ScCo3C (space group Pm-3m), at the lattice parameters of ScRh3C
functional: PBEsol
net magnetic moment μ: 0.50 Bohr magnetons per atom

LaCo3Pd2 (space group Cmmm), uniaxial strain ε = -3% along [010]
functional: r²SCAN+rVV10
net magnetic moment μ: 0.85 Bohr magnetons per atom